DFT results

Hf4ZnSnN2 [P-6m2] by r²SCAN => V/N 16.0 Å3/atom
Ca3AcTi4O12 [Pm] by r²SCAN+U => V/N 11.7 Å3/atom
MgFeV(P2O7)2 [P1] by r²SCAN+U => V/N 12.8 Å3/atom
Fe2PtCu [Cmmm] by r²SCAN => V/N 13.0 Å3/atom
K4ScPu3S8 [R-3m] by r²SCAN+rVV10 => V/N 25.7 Å3/atom
TaMnZn [R-3m] by r²SCAN => V/N 14.5 Å3/atom
NiO2 [R-3m] by r²SCAN+U+rVV10 => V/N 10.6 Å3/atom
VSn [I4/mmm] by r²SCAN => V/N 19.6 Å3/atom